DFT results

HfSnSe2Te2 in Pm by r2SCAN+D3(BJ) -> calculated band gap 0.00 eV